{"compound": "CNH6F", "space_group": "R3m, rhombohedral", "system": "+1.5% isotropic strain within the (0001) plane", "method": "PBEsol+D3(BJ)", "lowest optical phonon frequency at Γ (imaginary shown as negative) [cm^-1]": 144.0}
{"compound": "AuCu3Zn4", "space_group": "P4/mmm, tetragonal", "method": "LDA", "remark": "doubtful: it includes the strain energy of another functional's geometry", "E_f [eV/atom]": -0.1}
{"compound": "AuPS2", "space_group": "Cm, monoclinic", "system": "uniaxial strain ∥ [001]: +0.8%", "method": "r²SCAN+D3(BJ)", "lowest optical phonon frequency at Γ (imaginary shown as negative) [cm^-1]": 93.07}
{"compound": "CSbO3", "space_group": "R-3m, rhombohedral", "method": "r²SCAN+D3(BJ)-ATM", "lowest optical phonon frequency at Γ (imaginary shown as negative) [cm^-1]": -159.8, "mean high-frequency relative permittivity": 5.512, "mean long-wavelength refractive index": 2.348, "refractive index difference ne − no": -0.253}
{"compound": "titanium monosilicide", "space_group": "P4/mmm, tetragonal", "method": "PBEsol+DMFT", "largest lasting magnetic moment of any d shell in the paramagnetic regime [Bohr magnetons]": 0.101, "max. instantaneous d moment [Bohr magnetons]": 1.614, "quasiparticle mass enhancement 1/Z": 1.133}
{"compound": "Hf3TaS6Te2", "space_group": "C2/m, monoclinic", "method": "r²SCAN+D3(BJ)", "density of states N(E) averaged over approximately EF ± 0.4 eV [states/eV per atom]": 0.349, "maximum zone-centre phonon frequency ω_max of the modelled cell [cm^-1]": 325.4}
{"compound": "CoNiIn2", "space_group": "P4/mmm, tetragonal", "method": "r2SCAN", "remark": "without LO-TO splitting", "highest Γ-point phonon frequency [cm^-1]": 191}
{"compound": "TlCdRhCl6", "space_group": "P312, trigonal", "system": "-1% isotropic strain within the (10-10) plane", "method": "mBJ", "computed band gap [eV]": 2.6}
{"compound": "NaAuHPS4", "space_group": "P1, triclinic", "method": "PBEsol", "bulk elastic modulus [GPa]": 10}
{"compound": "SrCaMgN6C6O6", "space_group": "R3, rhombohedral", "method": "HSE06", "computed band gap [eV]": 5.8}
{"compound": "Ag2CuAl", "space_group": "P4mm, tetragonal", "method": "r2SCAN", "average volume per atom [Å^3/atom]": 15}
{"compound": "BaLa2O2", "space_group": "I4/mmm, tetragonal", "method": "r2SCAN", "lowest optical phonon frequency at Γ (imaginary shown as negative) [cm^-1]": 20.32}
{"compound": "HfGeS2", "space_group": "R-3m", "method": "HISS", "density of states N(E) averaged over approximately EF ± 0.2 eV [states/eV per atom]": 0.369, "mean Fermi velocity ⟨vF⟩ [10⁵ m/s]": 7.598}
{"compound": "MgZnSe2", "space_group": "R3m, rhombohedral", "method": "DD-r²SCANH", "computed Eg^dir [eV]": 3.256}
{"compound": "Hf2Pt2AlSb", "space_group": "I-42d, tetragonal", "method": "PET-OMAD-S (machine-learned potential)", "c44 [GPa]": 74.84, "Hill-averaged Poisson ratio": 0.298, "speed of sound (longitudinal, polycrystalline) [km/s]": 4.378, "speed of sound (shear waves, polycrystal) [km/s]": 2.349, "Debye temperature from elastic constants [K]": 287.0}
{"compound": "V2MoTe6", "space_group": "C2/m, monoclinic", "method": "HSE12s", "density of states N(E) averaged over approximately EF ± 0.4 eV [states/eV per atom]": 0.259}